compound, symmetry, case, theory, remark, surface energy [J m-2], experiment
α-Ti(11-20) slab, "P63/mmc, no. 194", 7.2 Å thick, GGA-PBE, doubtful: it includes the strain energy of another functional's geometry, 1.86, Ti (P63/mmc): mean surface energy = 1.7 J/m²
FeB-type TiSi(100) slab, -, 12.9 Å thick, GGA-PBE, doubtful: it includes the strain energy of another functional's geometry, 2.37, -
LiNbO3-type LiTaO3(11-20) slab, -, 5.1 Å thick, GGA-PBE, doubtful: it includes the strain energy of another functional's geometry, 1.01, -
EuTe, Fm-3m, "(001) surface, 6.4 Å film", MACE-MPA-0 (machine-learned potential), -, 0.33, -
FeNiTe2(11-20) slab, "P-3m1, no. 164", 5.8 Å thick, PET-OMat-S (machine-learned potential), -, 0.51, -
CoAl(11-20) slab, "P-6m2, no. 187", 6.8 Å thick, LDA, doubtful: it includes the strain energy of another functional's geometry, 2.50, -
Ta2O5(010) slab, "Pmmn, no. 59", 13.0 Å thick, GGA-PBEsol, -, 0.74, -
BaSrTiO4, I4mm, "(100) surface, 7.9 Å film", rigid-ion Morse (force field), -, 1.07, -
WGeSi(010) slab, "Cmmm, no. 65", 8.1 Å thick, GGA-PBE, -, 1.69, -
dhcp La(0001) slab, "P63/mmc, no. 194", 21.2 Å thick, revPBE, doubtful: it includes the strain energy of another functional's geometry, 0.62, -
Ge2N2O(010) slab, "Cmc21, no. 36", 5.8 Å thick, GGA-PBEsol, -, 1.61, -
MgZn3S3Se(010) slab, "Cm, no. 8", 3.9 Å thick, GGA-PBEsol, -, 0.39, -